Calculated properties

## alpha-Al2O3 in R-3c, #167, Cl substituting for O neighboring Zn substituting for Al, charge +1, spin 1/2, about C1 symmetry, nucleus: Cl with 3 Al at 2.14 to 2.25 Å and 1 Zn at 2.41 Å, part of the defect, 2.7 Å from the atom with the most spin
DD-PBE0 on HSE06 geometries results
atomic spin population (Voronoi partitioning): 0.007 electrons

## 4H-SiC in P63mc, #186, Ti substituting for Si neighboring the C self-interstitial, 4H polytype, charge +1, spin 1/2, on the quasi-cubic site of Si, about Cs symmetry, nucleus: Si with 4 C at 1.86 to 1.93 Å, 4.54 Å from the atom with the most spin
PBEsol on HSE06 geometries results
remark: this charge is never the stable one
atomic spin population (Voronoi partitioning): 0.022 electrons

## zinc-blende GaP in F-43m, Cd on Ga's site next to interstitial H, charge -1, spin 1/2, about C3v symmetry, nucleus: Ga with 4 P at 2.35 to 2.37 Å and 1 H at 2.57 Å, 2.57 Å from the atom with the most spin, mean of 3 alike
DFT-HSE06 results
remark: this charge is never the stable one
atomic spin population (Voronoi partitioning): 0.050 electrons
net s-electron spin within the atom's projector augmented-wave sphere: 0.030 electrons
net p-electron spin within the atom's projector augmented-wave sphere: 0.023 electrons
d-projected spin magnetization within the atom's PAW sphere: 0.001 electrons

## HfZrO4 in Pc, La on Hf's site next to N on O's site, polar orthorhombic phase, Hf and Zr in alternate (001) planes, charge +1, spin 1/2, on the O site with 2 Hf and 2 Zr at a mean 2.19 Å, about C1 symmetry, nucleus: La with 7 O at 2.27 to 2.77 Å and 1 N at 2.64 Å, part of the defect, 2.64 Å from the atom with the most spin
PBEsol on HSE06 geometries results
remark: this charge is never the stable one
atomic spin population (Voronoi partitioning): 0.005 electrons

## polar orthorhombic HfO2 in Pca21, #29, La substituting for Hf neighboring Ta substituting for Hf, charge -1, spin 1/2, about C1 symmetry, nucleus: Hf with 7 O at 2.04 to 2.23 Å, 3.5 Å from the atom with the most spin
DD-PBE0 on HSE06 geometries results
remark: the electron may be partly the host's own
atomic spin population (Voronoi partitioning): 0.005 electrons

## wurtzite AlN in P63mc, #186, Y substituting for Al neighboring Zr substituting for Al, charge -1, spin 1, about Cs symmetry, nucleus: Zr with 5 N at 2.10 to 2.79 Å, part of the defect and with the most spin
DFT-HSE06 results
remark: sensitive to the k-mesh
atomic spin population (Voronoi partitioning): 0.909 electrons
net s-electron spin within the atom's projector augmented-wave sphere: 0.061 electrons
d-projected spin magnetization within the atom's PAW sphere: 0.570 electrons
f-orbital spin population in the atom's PAW sphere: 0.002 electrons

## β-Si3N4, C substituting for N neighboring a Si-on-N antisite, charge -1, spin 1/2, on the N site with 3 Si at a mean 1.73 Å and the N site with 3 Si at a mean 1.73 Å, about C1 symmetry, nucleus: C with 4 Si at 1.82 to 1.95 Å, part of the defect, 3.37 Å from the atom with the most spin
r2SCAN on HSE06 geometries results
remark: this charge is never the stable one
atomic spin population (Voronoi partitioning): 0.086 electrons

## B1 MgO, Cd substituting for Mg, charge +1, spin 1/2, about D2h symmetry, nucleus: Cd with 6 O at 2.14 to 2.22 Å, part of the defect, 2.14 Å from the atom with the most spin
PBEsol on HSE06 geometries results
atomic spin population (Voronoi partitioning): 0.120 electrons

## hexagonal La2O3 in P-3m1, Al on La's site next to interstitial O, charge +1, spin 1/2, about C1 symmetry, nucleus: La with 7 O at 2.34 to 2.82 Å, 5.02 Å from the atom with the most spin
DD-PBE0 on HSE06 geometries results
atomic spin population (Voronoi partitioning): 0.002 electrons

## HfSiO4 in I41/amd, Cu on Hf's site, charge 0, spin 3/2, about Cs symmetry, nucleus: Si with 4 O at 1.57 to 1.67 Å, 3.49 Å from the atom with the most spin
PBEsol on HSE06 geometries results
remark: a lower, rearranged state exists; the ground state is unsure
atomic spin population (Voronoi partitioning): -0.011 electrons

## diamond cubic Si in Fd-3m, Au on Si's site next to interstitial Fe, charge -1, spin 2, about Cs symmetry, nucleus: Fe with 9 Si at 2.41 to 2.88 Å and 1 Au at 2.53 Å, part of the defect and with the most spin
r2SCAN on HSE06 geometries results
remark: the ground state is unsure
atomic spin population (Voronoi partitioning): 2.691 electrons

## rutile TiO2 in P42/mnm, #136, Mo substituting for Ti, charge 0, spin 1, about C2h symmetry, nucleus: Mo with 6 O at 1.97 to 2.05 Å, part of the defect and with the most spin
r2SCAN on HSE06 geometries results
atomic spin population (Voronoi partitioning): 1.390 electrons

## zinc-blende SiGe, Cr interstitial, an ordered alloy, charge +1, spin 5/2, about Td symmetry, nucleus: Si with 4 Ge at 2.40 Å, 6.07 Å from the atom with the most spin, mean of 12 alike
DD-PBE0 on HSE06 geometries results
atomic spin population (Voronoi partitioning): 0.006 electrons

## cubic GaAs, Sn substituting for Ga neighboring the Ga vacancy, charge 0, spin 1, about Cs symmetry, nucleus: As with 3 Ga at 2.44 to 2.46 Å, 3.71 Å from the atom with the most spin, mean of 2 alike
DD-PBE0 on HSE06 geometries results
remark: probably depends on the cell's size
atomic spin population (Voronoi partitioning): 0.280 electrons

## zinc-blende InP, As substituting for In, charge +1, spin 1/2, about Td symmetry, nucleus: In with 4 P at 2.55 to 2.56 Å, 4.93 Å from the atom with the most spin, mean of 6 alike
r2SCAN on HSE06 geometries results
atomic spin population (Voronoi partitioning): 0.000 electrons

## sinoite (Si2N2O), vanadium substituting for Si, charge -1, spin 1, about C1 symmetry, nucleus: Si with 1 O at 1.63 Å and 3 N at 1.68 to 1.74 Å, 3.06 Å from the atom with the most spin
r2SCAN on HSE06 geometries results
atomic spin population (Voronoi partitioning): 0.008 electrons

## monoclinic ZrO2, Te substituting for O, charge -1, spin 1/2, on the O site with 3 Zr at a mean 2.09 Å, about C1 symmetry, nucleus: Zr with 7 O at 2.04 to 2.30 Å, 3.07 Å from the atom with the most spin
DD-PBE0 on HSE06 geometries results
atomic spin population (Voronoi partitioning): 0.174 electrons

## alpha-quartz GeO2 in P3121, Al on Ge's site next to N on O's site, charge +1, spin 1/2, about C1 symmetry, nucleus: Ge with 4 O at 1.71 to 1.77 Å, 4.21 Å from the atom with the most spin
DD-PBE0 on HSE06 geometries results
atomic spin population (Voronoi partitioning): 0.003 electrons

## wurtzite GaN in P63mc, #186, Fe substituting for Ga neighboring a Be interstitial, charge +1, spin 2, about Cs symmetry, nucleus: Fe with 4 N at 1.93 to 2.19 Å and 1 Be at 2.24 Å, part of the defect and with the most spin
DD-PBE0 on HSE06 geometries results
atomic spin population (Voronoi partitioning): 3.543 electrons